Calculations on the reaction chain-C6* → 2 CCC* on Al/Ir-terminated IrAl(110) (chain-C6: a chain of bare carbon atoms) with harmonic transition-state theory on optB88-vdW//rev-vdW-DF2 (remark: the same calculation in rev-vdW-DF2 missed its lab check on barriers) yield a log10 of the forward rate constant in s⁻¹ (200 °C) of -6.8, a log10 of the forward rate constant in s⁻¹ (300 °C) of -3.5, a log10 of the forward rate constant in s⁻¹ (400 °C) of -1.1 and a log10 of the backward rate constant in s⁻¹ (300 °C, per site at unit coverages) of 4.1.